Computed values

CuAgCl2 (space group P-4m2) / HSE03 (remark: doubtful: it includes the strain energy of another functional's geometry) / energy of mixing from CuCl and AgCl in the F-43m structure: 7.968 meV/atom